With r2SCAN+U+rVV10, we obtain for CoSn2F6·6H2O [P-1] an energy of formation of -1.53 eV/atom.
Calculations on InTiF4 [C2/c, #15] with r2SCAN+U yield an energy of formation of -3.08 eV/atom.
With r2SCAN+rVV10, we obtain for ruthenium tetrabromide [P2/m, #10] an energy of formation of -0.36 eV/atom.
With DFT (r2SCAN), we obtain for T2-MgAl2C2 an energy of formation of -0.19 eV/atom.
With DFT (r2SCAN), we obtain for La3CO2 [Immm] an energy of formation of -2.17 eV/atom.
With r2SCAN+rVV10, we obtain for TlInGa2I8 [I-4m2, #119] an energy of formation of -0.56 eV/atom.
Calculations on Sr2Pd6SnB [R-3m] with DFT (r2SCAN) yield an energy of formation of -0.62 eV/atom.
Calculations on Ac2FeInO6 [C2/m, #12] with r2SCAN+U yield an energy of formation of -2.83 eV/atom.